DFT results

Q: What does r²SCAN+D4 give for ordered AlP0.5As0.5 (R-3m)?
A: The density of states within about 0.2 eV of the Fermi level is 0.272 states/eV per atom.

Task: estimate the PBEsol+DMFT result for Fe4CoPt3 (I4/mmm).
Answer: largest lasting moment of a d shell in the paramagnet 2.591 μB and largest instantaneous moment of a d shell 2.818 μB

Task: estimate the PBEsol result for SnNi2Zr2(100) (P42/mnm) (d_slab = 3.5 Å).
Answer: work function 3.78 eV

Q: What does LDA give for ordered In0.2Ga0.8P(11-20) (R3m) (d_slab = 7.8 Å)?
A: The electron affinity is 4.28 eV.

Task: estimate the PBEsol result for ordered Ta0.25Nb0.75C (Pm-3m).
Answer: volume 11.0 Å³/atom

Q: What does LDA give for CaKBrI2(010) (P21/m) (d_slab = 6.9 Å)?
A: The electron affinity is 2.36 eV.

Q: What does r²SCAN+rVV10+SOC give for a substitutional Zn impurity at the Si site (Zn_Si) in Ni2La2GeSi (P4mm) (substituted fraction x = 1/4)?
A: The density of states within about 0.4 eV of the Fermi level is 0.712 states/eV per atom.

Q: What does rVV10 give for a sheet of PtTa2S4Se2 (C2/m) (1 layer)?
A: The density of states within about 0.2 eV of the Fermi level is 0.176 states/eV per atom.